Computed values

Task: estimate the PBEsol result for HfSiC₂ [No. 186] ((0001) plane strained biaxially by -2.25%, remaining dimensions unchanged).
Answer: mean nearest-neighbour distance 1.921 Å, d_min(C–first shell) 1.839 Å and maximum first-shell bond length around carbon 2.205 Å

Task: estimate the LDA result for Al₂GaInN₄ [No. 111] ((100) plane strained biaxially by +4.5%, remaining dimensions unchanged).
Answer: mean nearest-neighbour distance 1.989 Å, d_min(Ga–first shell) 2.015 Å and maximum first-shell bond length around gallium 2.015 Å

Task: estimate the r2SCAN result for Zr₃Ge₃N₈ [No. 5] ((100) plane strained biaxially by +1%, remaining dimensions unchanged).
Answer: mean nearest-neighbour distance 1.897 Å, d_min(Zr–first shell) 2.023 Å and maximum first-shell bond length around zirconium 2.190 Å

Q: What does r2SCAN give for a 2D form of SnMgS₂ (+2% uniaxial strain along the shortest lattice vector)?
A: The mean nearest-neighbour distance is 2.474 Å, the vertical height h between the lowest and highest atoms is 4.691 Å, the d_min(Mg–first shell) is 2.319 Å, the maximum first-shell bond length around magnesium is 2.322 Å and the lateral strain ε_lat (in-plane) is -1.311 %.

Q: What does PBEsol give for Ti₃HfSi₄ [No. 6] ((001) plane strained biaxially by +1%, remaining dimensions unchanged)?
A: The mean nearest-neighbour distance is 2.511 Å, the d_min(Ti–first shell) is 2.561 Å and the maximum first-shell bond length around titanium is 2.823 Å.

Task: estimate the PBEsol result for Pt10Zn3Sn3 [Amm2] (+2.4% biaxial strain in the (100) plane, other dimensions held).
Answer: mean nearest-neighbour distance 2.709 Å, d_min(Zn–first shell) 2.641 Å and maximum first-shell bond length around zinc 3.137 Å

Q: What does r2SCAN give for WTaC₂ [No. 12] (+4.5% shear deformation between [001] and [010])?
A: The mean nearest-neighbour distance is 2.156 Å, the d_min(C–first shell) is 2.100 Å and the maximum first-shell bond length around carbon is 2.318 Å.

Q: What does PBE give for La5YO9 [R3] (+3.6% biaxial strain in the (0001) plane, other dimensions held)?
A: The mean nearest-neighbour distance is 2.382 Å, the d_min(La–first shell) is 2.375 Å and the maximum first-shell bond length around lanthanum is 2.918 Å.

Task: estimate the PBE result for Mo₂S₃ [No. 11] ((100) plane strained biaxially by +2.4%, remaining dimensions unchanged).
Answer: mean nearest-neighbour distance 2.397 Å, d_min(Mo–first shell) 2.335 Å and maximum first-shell bond length around molybdenum 2.850 Å

Task: estimate the PBE result for orthorhombic SnTi₃ ((010) plane strained biaxially by +2%, remaining dimensions unchanged).
Answer: mean nearest-neighbour distance 2.896 Å, d_min(Ti–first shell) 2.851 Å and maximum first-shell bond length around titanium 3.054 Å

Task: estimate the PBE result for NbTaLiNaO₆ [No. 146] ((0001) plane strained biaxially by -2.4%, remaining dimensions unchanged).
Answer: mean nearest-neighbour distance 1.957 Å, d_min(Li–first shell) 2.108 Å and maximum first-shell bond length around lithium 2.234 Å

Q: What does PBEsol give for MoTiSi₄ [No. 38] ((100) plane strained biaxially by +2.4%, remaining dimensions unchanged)?
A: The mean nearest-neighbour distance is 2.515 Å, the d_min(Mo–first shell) is 2.621 Å and the maximum first-shell bond length around molybdenum is 2.979 Å.

Q: What does PBEsol give for VHfO₄ [No. 65] ((001) plane strained biaxially by +3%, remaining dimensions unchanged)?
A: The mean nearest-neighbour distance is 1.994 Å, the d_min(V–first shell) is 1.977 Å and the maximum first-shell bond length around vanadium is 1.985 Å.

Task: estimate the r2SCAN result for HgZn2S3 [P3m1] (+1% biaxial strain in the (0001) plane, other dimensions held).
Answer: mean nearest-neighbour distance 2.391 Å, d_min(S–first shell) 2.330 Å and maximum first-shell bond length around sulfur 2.540 Å

Task: estimate the PBEsol result for AlHgSc₆C₂ [No. 123] ((001) plane strained biaxially by -2.25%, remaining dimensions unchanged).
Answer: mean nearest-neighbour distance 2.374 Å, d_min(Hg–first shell) 3.083 Å and maximum first-shell bond length around mercury 3.148 Å

Task: estimate the LDA result for A15 V₃Ge [No. 223] ((001) plane strained biaxially by -4.5%, remaining dimensions unchanged).
Answer: mean nearest-neighbour distance 2.274 Å, d_min(Ge–first shell) 2.514 Å and maximum first-shell bond length around germanium 2.563 Å